Formula & Space group & Case & Method & Remark & Result \\
\hline
reaction Ni(EtCp)* + H* → Ni* + EtCpH* on Ni/Si-terminated NiSi(111) & - & EtCpH: 1-ethylcyclopentadiene & harmonic transition-state theory on rev-vdW-DF2 & this method missed its lab check on barriers; the saddle is only one stage's, and another may be higher; DFT didn't follow the whole path & 200 °C forward rate constant per site at unit coverages, log10(k/s⁻¹) -8.3; 300 °C forward rate constant per site at unit coverages, log10(k/s⁻¹) -4.5; 400 °C forward rate constant per site at unit coverages, log10(k/s⁻¹) -1.7; log10 of the reverse rate coefficient in s⁻¹ per surface site at 300 °C, for unit coverages of the reacting species -0.7 \\
unsupported 6-cation-layer (100) slab cleaved from ferroelectric o-HfO2 (Pca21) & - & polarization along c, H2O adsorbed on both sides, 4 per side per 25 Å² surface cell & HSE06 on r2SCAN+rVV10 geometries & not checked against measurements; some molecules are loosely bound and turn easily; sensitive to the arrangement of H; the k-mesh can miss a band edge & E_vac − E_CBM(bulk) averaged over both faces 0.24 eV \\
amorphous SiO2 with 4.1 OH per nm² & - & reaction O-H* + Ru(EtCp)2 → O-Ru(EtCp)* + EtCpH (Ru(EtCp)2 = bis(ethylcyclopentadienyl)ruthenium) at a full inhibitor layer of butanoic acid (bound by nPrCOOH + OH* → C4H7O2* + H2O; 3.4 per nm²), 1.45 nm² cell & r2SCAN+rVV10 & one patch of a glass that a learned potential made; the slab has a lower form & H–C distance between the reacting atoms in the transition state 1.37 angstrom; Ru–O distance between the reacting atoms in the transition state 2.26 angstrom; O–H distance between the reacting atoms in the transition state 1.31 angstrom; transition-state Ru···C separation, minimum of 5 reacting pairs 2.37 angstrom; longest of the 5 reacting Ru–C distances at the transition state 3.25 angstrom \\
gaseous RhHCl3I & - & - & ωB97M-V//ωB97X-D3(BJ) & a species has a lower, rearranged form & 2S+1 (ground state) 3 \\
the aqueous oxidation of the Si-Si bond of Si(SiH3)F2-SiH3 (a cluster model of silicon) by HOCl & - & 3 further explicit waters, etchant at 1 mol/L, multistep oxidation & r2SCAN-D4/SMD//B3LYP-D4 & this method missed its lab check & Gibbs energy change ΔG for forming the prereaction complex from the separated reactants at 25 °C 24.2 kJ mol⁻¹; G(adduct intermediate) − G(separated reactants) at 25 °C 22.3 kJ mol⁻¹; Gibbs energy of the second transition state relative to the separated reactants (Si-O forms, Si-Si breaks and O-Cl breaks, 25 °C) 20.3 kJ/mol; relative free energy of the product complex (PC) at 25 °C, with the sum of the isolated reactants set to zero -462.5 kJ mol⁻¹ \\
gaseous AlH(NiPr2)⁺ & - & singlet, cation of: (diisopropylamido)hydridoaluminium & ωB97X-D3(BJ) & - & aluminum–hydrogen distance (centre to ligand) 1.547 angstrom; Al–N distance 1.721 angstrom; hydrogen–aluminum–nitrogen angle 171 ° \\
MoCl adsorbed on Cl-precovered Mo(321) with 7.2 Cl atoms per nm² & - & 1.11 nm² surface supercell & rev-vdW-DF2 & the layer rearranges into a higher form than its reference, and a lower one may exist; an adsorbed state may be short-lived & Bader charge on the adsorbate (net) -0.33 e; work function change upon adsorption, ΔΦ -0.15 eV; highest adsorbate normal-mode frequency (harmonic approximation) 282 cm^-1 \\
isolated Ru adatom on Ru(0001) with in-surface Pb at a concentration of 1/4 ML & - & - & PBEsol & the same calculation in r2SCAN+rVV10 missed its lab check on metal adatoms; the added element's arrangement is assumed; one such structure, met by chance & adsorption energy of the atom from vacuum, after it has incorporated into or reconstructed the surface -8.437 eV \\
an O vacancy with added 2 H near the interface of amorphous HfO2 on amorphous InGaZn4O7 & - & 1.0 Å into the amorphous HfO2 from interface 1 & HISS & one site in one model; the defect moves or rebonds away from this site; a lower structure may be missing; the passivant doesn't stay bonded at the defect; its depth differs with its charge; not checked against measurements & total detachment energy of 2 H to free atoms, Fermi level at the valence band edge of amorphous InGaZn4O7 12.01 eV; Eb relative to 2 free H atoms (positive if bound), EF at midgap of a-InGaZn4O7 8.61 eV; total energy gain from adding 2 free H atoms, with the Fermi level at the bottom of the conduction band of amorphous InGaZn4O7 5.22 eV \\
wurtzite AlN with zirconium substituted on 18.8% of cation sites and a compensating cation-vacancy concentration of 6.25% of cation sites & - & stress-free, Al36Zr9N48 SQS supercell, one configuration, monodomain & LDA & not checked against measurements & C11 292 GPa; C12 132 GPa; C13 120 GPa; C33 241 GPa; C44 90 GPa \\
rutile SnO2 & P42/mnm & Pt on Sn's site, neutral & r²SCAN & - & on-site force constant of Pt along the softest direction 36.3 eV/Å²; middle eigenvalue of the on-site force-constant matrix of Pt 37.9 eV/Å²; on-site IFC of Pt (stiffest axis) 49.5 eV/Å² \\
monoclinic arsenic tritelluride & - & Sb_{Te} defect, Wyckoff position 4i, 3-fold coordinated by As, average bond length 2.82 Å & HSE06 & spin-orbit coupling matters here, and is left out; a charge may not be stable; this method missed its lab check & (1+/1-) charge transition level above the VBM 0.10 eV; (1+/1-) charge transition level below the CBM 0.66 eV \\
the aqueous equilibrium [TaO(OH)4(H2O)]⁻ + C2H5NO2 ⇌ [TaO(C2H4NO2)(OH)3]⁻ + 2 H2O & - & ligand, in any protonation state: glycinate & LC-ωPBE-D3(BJ)/SMD//B3LYP-D4 with no outer waters & not checked against measurements, and ωB97M-V/SMD's mean absolute error on binding constants is 8.1 log units & log K at 25 °C 7.4 \\
the aqueous equilibrium [Ge(OH)6]²⁻ + C2H2O4 ⇌ [Ge(C2O4)(OH)4]²⁻ + 2 H2O & - & ligand, in any protonation state: oxalate & LC-ωPBE-D3(BJ)/SMD//B3LYP-D4 with no outer waters & not checked against measurements, and ωB97M-V/SMD's mean absolute error on binding constants is 8.1 log units & log K at 25 °C 27.3 \\
fluorinated β-Ga2O3(010) with 11.6×10¹⁴ F/cm² & - & ligand transfer F* + HBr → Br* + HF, which hands Br to a top Ga atom (originally bonded to 3 F and 2 O), surface unit cell of 1.37 nm² & r2SCAN+rVV10 & the surface is metastable, as it has a lower form & length of the newly formed Br-Ga bond in the product 2.48 angstrom \\
bulk ZnF2 & P42/mnm & etch reaction ZnF2(s) + H2(g) → ZnHF(g) + HF(g) & HSE06-D3(BJ)//r2SCAN+rVV10 & only r2SCAN+rVV10 has a lab check's verdict & net reaction energy per atom removed 2.73 eV \\